Computed values

r2SCAN+rVV10 predicts that BeP2 (11-1)/SrTe (100) has a work of separation of 0.73 J/m², a shortest distance across of 2.61 Å and an interface dipole of 1.31 eV.

r2SCAN+rVV10 gives Zn(0001) on AlN(10−10) (wurtzite structure) a spacing of 2.38 Å.

r2SCAN with HSE06 band edges gives Pt3Ga on AlGaN2(0001) (remark: this method failed its lab check) an electron barrier of 2.36 eV and a hole barrier of 1.82 eV.

r2SCAN+rVV10 with HSE06 band edges predicts that Pnma YAlO3(110) on P212121 GeF2(101) has a valence offset (film less substrate) of -0.94 eV and a conduction offset (film less substrate) of 1.27 eV.